Simulation summary

compound	symmetry	method	computed bandgap energy [eV]	experiment
rock-salt MgTe	-	r²SCAN+rVV10	0.94	MgTe (phase not stated): band gap = 3.49 eV
Gd2N	No. 164	r2SCAN meta-GGA	0.00	-
Al4O11V2	No. 150	r²SCAN+D4	3.26	-
FeSe	I-4m2	r²SCANh	2.05	-